DD-PBE0 on HSE06 geometries predicts that the complex formed by Li replacing Mg and Li replacing Mg in MgO (charge 0, spin 1, approx. D2h) (remark: HSE06, which gave the structure, may spread the hole too far) has a total spin population on the Li atoms of 0.00 electrons, a total spin population on the Mg atoms of -0.03 electrons and a total spin population on the O atoms of 2.02 electrons.